Computed values

formula & space group & system & functional & remark & result \\
\hline
ZnIn2GeO6 & R-3 & - & SevenNet-l3i5 (machine-learned potential) & - & elastic stiffness coefficient c44 47.79 GPa; ν (Hill average) 0.304; speed of sound (longitudinal, polycrystalline) 5.602 km/s; isotropic aggregate VS 2.971 km/s; Debye temperature derived from elastic moduli 436.2 K \\
orthorhombic In2ScYN4 & Imma, No. 74 & Imma order with 62% unlike pairs & MACE-MPA-0 (machine-learned potential) & - & volume per atom 13.1 A^3/atom \\
monoclinic Ni2CoRuSi8 & Cm, No. 8 & - & SevenNet-0 (machine-learned potential) & - & lowest q = 0 optical phonon frequency ν_opt (minus sign if imaginary) 39.15 cm-1 \\
trigonal Zn2YbSb2 & P-3m1, No. 164 & - & PBEsol & - & ΔEf -0.45 eV per atom \\
monoclinic B5NP4 & Cm, No. 8 & -2% uniaxial strain along [010] & PBEsol & - & effective mass of electrons 0.39 m_0 \\
rhombohedral KAsF6 & - & - & PBE & - & ⟨ε∞⟩ 1.949; static refractive index n(0) averaged over directions 1.396; birefringence Δn (ne − no) 0.014 \\
trigonal C3Ge2Si & P3m1, No. 156 & - & PBE & - & computed smallest direct gap 3.246 eV \\
NiCu & Fdd2 & - & LDA & doubtful & D(E) averaged from about 0.4 eV below to about 0.4 eV above EF 1.010 states/eV per atom; spin polarisation near the Fermi level -10.55 % \\